Simulation summary

hexagonal LuCsO2 [P6_3/mmc, no. 194] / HSE06 / calculated minimum direct band gap: 4.435 eV
RuPt3 [I4/mmm] / PBEsol / resistivity ρ at 300 K: 9.7 uOhm cm
orthorhombic ZnNiPdCa2 [Imm2, no. 44] / LDA / enthalpy of formation: -0.48 eV/atom
rhombohedral ZnHgS2 [R3m, no. 160] / MACE-MPA-0 (machine-learned potential) (remark: without LO-TO splitting) / top zone-centre optical mode: 306 cm^-1
monoclinic Hf3GeO8 [C2/m, no. 12] / DD-r2SCANH / calculated minimum direct band gap: 5.000 eV
In2Al2PSb3 [R3m] / HSE06 (remark: without LO-TO splitting) / top zone-centre optical mode: 418 cm^-1
Ga2B2N2SbAs [Cm] / BEEF-vdW / cell volume per atom: 14.5 Å³ per atom
tetragonal SnScMg2 [P4/mmm, no. 123] / MVS / DOS near E_F (about ±0.2 eV): 0.331 states/eV per atom / ⟨v_F⟩: 7.109 10⁵ m/s
orthorhombic GaLiSeS [I2_12_12_1, no. 24], +0.75% biaxial strain in the (001) plane / PBEsol / lowest q = 0 optical phonon frequency ν_opt (minus sign if imaginary): 83.72 cm^-1 / one-third of the trace of the high-frequency dielectric tensor: 5.534 / direction-averaged n(0): 2.352
trigonal ZnMg3S3Se [P3m1, no. 156] / MACE-MPA-0 (machine-learned potential) / lowest q = 0 optical phonon frequency ν_opt (minus sign if imaginary): 49.94 cm^-1
triclinic InSb2S [P-1, no. 2], on the lattice of InSb2Se / PBEsol (remark: doubtful) / one-third of the trace of the high-frequency dielectric tensor: 14.52 / direction-averaged n(0): 3.811
SrCaPt2Ga [Imm2] / optB88-vdW / calculated VBM–CBM gap: 0.00 eV
rhombohedral WNb2B6 [R-3m, no. 166] / OFR2 / cell volume per atom: 9.0 Å³ per atom
tetragonal Si2CGe [P-4m2, no. 115] / r2SCAN / DOS near E_F (about ±0.2 eV): 0.123 states/eV per atom / free-carrier plasma energy averaged over all directions: 2.075 eV / free-carrier plasma energy in the ab plane: 2.208 eV / free-carrier plasma energy in the c direction: 1.779 eV / bulk resistivity × MFP, directional mean: 62.82 10⁻¹⁶ Ω m² / ab-plane ρ × λ: 54.00 10⁻¹⁶ Ω m²
tetragonal Ag4Cl3Br [I-42m, no. 121], -1.5% uniaxial strain along [001] / r2SCAN / mean strain normal to the load axis: 0.725 %
orthorhombic Li3Na3TePo2 [Imm2, no. 44] / HSE06 / calculated VBM–CBM gap: 2.52 eV
TiWS2Te2 [P-6m2], +2% uniaxial strain along [11-20] / r2SCAN+rVV10 / calculated VBM–CBM gap: 0.00 eV
monoclinic Zn2CdMg2PbSe6 [Cm, no. 8] / r2SCAN / D_calc: 5.110 g/cm^3 / mean nearest-neighbour distance: 2.540 angstrom / unit cell dimension a: 15.20 angstrom / lattice constant b: 4.202 angstrom / lattice parameter c: 10.60 angstrom / angle between the a and c axes of the conventional cell: 111.0 °
rhombohedral tin sesquioxide [R-3, no. 148], -1.2% biaxial strain in the (0001) plane / ωB97X / calculated minimum direct band gap: 7.827 eV
trigonal ZrTlCsF6 [P312, no. 149] / PBEsol / cell volume per atom: 23.8 Å³ per atom
tetragonal Ti5Rh4Ag [P4/mmm, no. 123] / r2SCAN / lowest q = 0 optical phonon frequency ν_opt (minus sign if imaginary): 41.08 cm^-1
monoclinic Ga3BiSe6 [Pm, no. 6] / rVV10 / DOS near E_F (about ±0.2 eV): 0.118 states/eV per atom
monoclinic Cd5S4Se [Cm, no. 8] / PET-OMat-S (machine-learned potential) / compression modulus: 51 GPa
Hf2Mn3Ir [R-3m], -3% biaxial strain in the (11-20) plane / PBEsol (remark: not the ground state; doubtful) / cell volume per atom: 14.0 Å³ per atom
rhombohedral Zn2HgS3 [R3m, no. 160] / Stillinger-Weber (force field) / C44: 21.86 GPa / ν (Hill average): 0.358 / speed of sound (longitudinal, polycrystalline): 4.700 km s⁻¹ / transverse wave speed c_T in a polycrystalline solid: 2.212 km s⁻¹ / Debye temperature from elastic wave velocities: 266.6 K
hexagonal CuNaS [P-6m2, no. 187] / PET-OMat-S (machine-learned potential) / enthalpy of formation: -0.66 eV/atom
trigonal Cd3Se2Te [P3m1, no. 156], +3% biaxial strain in the (0001) plane / HSE06 / calculated VBM–CBM gap: 1.05 eV
trigonal HfAs2O6F2 [P-3m1, no. 164] / r2SCAN+D3(BJ) / enthalpy of formation: -2.23 eV/atom
monoclinic MgGeAs2O8 [C2/m, no. 12] / PBEsol / Debye temperature from elastic wave velocities: 514.0 K
rutile germania, -0.75% biaxial strain in the (110) plane / optB88-vdW / elastic strain energy: 1.975 meV atom⁻¹ / average in-plane stress (tensile positive): -4.353 GPa
tetragonal VSiSb [P4/nmm, no. 129], on the lattice of NbSiSb / LDA / calculated VBM–CBM gap: 0.00 eV
tetragonal MnZnP [P4/nmm, no. 129] / SOGGA / enthalpy of formation: -0.38 eV/atom